A-type Lu2O3 (space group P-3m1), (0001) facet, t_film = 17.2 Å | PBEsol | computed Eg: 3.62 eV [lab value: bulk Lu2O3 (cubic, Ia-3): band gap = 5.8 eV]